Formula	Case	Method	Remark	Bader charge of the attacked S [e]	Bader charge of the leaving S [e]
amorphous GeS2	reaction S-S + CH3OH → S-OCH3 + H-S of one molecule with one S-S bond, at one 2.06 Å bond picked for a low transition state, with the attacked S bonded to 1 S and 1 Ge, and the leaving S to 1 S and 1 Ge at an angle of 93° to the bond, before the molecule comes	r2SCAN+rVV10	a learned potential made the glass	-0.32	-0.32